Calculated properties

Formula  System  Theory  Remark  Result
non-crystalline InGaZnO4  reaction Zn-O + H2 → Zn-H + H-O of one molecule with one Zn-O bond, at one 1.97 Å bond picked for a low transition state, with the attacked Zn bonded to 4 O, and the leaving O to 2 Zn and 2 In at angles of 84°, 113° and 166° to the bond, at the transition state  r2SCAN+rVV10  a learned potential made the glass; reducing the cations instead may be far more favourable  q_Bader(attacked Zn) 1.27 e; Bader charge on the leaving O atom -1.24 e; net Bader charge on the reacting molecule's attacking H -0.28 e; atoms-in-molecules (AIM) net charge of the transferred hydrogen 0.30 e
non-crystalline Zn2SiO4  reaction Zn-O + HCl → Zn-Cl + H-O of one molecule with one Zn-O bond, at one 2.04 Å bond picked for a low transition state, with the attacked Zn bonded to 5 O, and the leaving O to 1 Si and 2 Zn at angles of 104° and 125° to the bond, before the molecule comes  r2SCAN+rVV10  a learned potential made the glass  q_Bader(attacked Zn) 1.39 e; Bader charge on the leaving O atom -1.47 e